First-principles data

Compound, Symmetry, Functional, Result
TiZr6Bi, P-3, r2SCAN+D3(BJ)-ATM, E_f -0.13 eV/atom
Cd1 Ru2 Sc8 Zn1, I4/mmm, PET-OMat-S (machine-learned potential), second-order elastic constant C44 40.67 GPa; Poisson's ratio (Voigt–Reuss–Hill average) 0.302; polycrystalline longitudinal sound velocity 4.783 km/s; transverse sound velocity v_t of the polycrystalline aggregate 2.548 km/s; θ_D from the mean sound velocity 307.4 K